DFT results

Formula & Symmetry & Case & Functional & Remark & Result \\
\hline
BaSi & Cmcm, No. 63 & - & PBE & doubtful & mean Fermi velocity ⟨v_F⟩ 2.880 10⁵ m/s \\
HfMoN₂ & P3̄m1, No. 164 & +1% biaxial strain parallel to (0001) & LDA & - & mean Fermi velocity ⟨v_F⟩ 3.852 10⁵ m/s; total energy per atom referenced to zero strain 3.815 meV/atom; mean in-plane stress (negative in compression) 5.770 GPa \\
LaPb3 & Pm-3m & - & SCAN & doubtful & mean Fermi velocity ⟨v_F⟩ 5.510 10⁵ m/s \\
MgPd₃ & Cmmm, No. 65 & - & AM05 & doubtful & mean Fermi velocity ⟨v_F⟩ 3.861 10⁵ m/s \\
Zr₂SiGe & Pmmm, No. 47 & - & r²SCAN & doubtful & mean Fermi velocity ⟨v_F⟩ 4.769 10⁵ m/s \\
FeCoAgPb & F4̄3m, No. 216 & at 6 gigapascals & PBEsol & - & mean Fermi velocity ⟨v_F⟩ 3.440 10⁵ m/s; largest local magnetic moment (spin contribution) 2.815 Bohr magnetons \\
YAlAs₂ & P4/mmm, No. 123 & - & PBEsol & - & mean Fermi velocity ⟨v_F⟩ 5.907 10⁵ m/s; Voigt–Reuss–Hill shear modulus 39.19 GPa; Young's modulus E in the Hill approximation 100.7 GPa; elastic stiffness constant C11 143.4 GPa; elastic stiffness constant C12 66.19 GPa; elastic stiffness constant C13 31.92 GPa \\
NbMo2 & P-3m1 & +1.2% biaxial strain in the (0001) plane & rSCAN & doubtful & mean Fermi velocity ⟨v_F⟩ 7.557 10⁵ m/s \\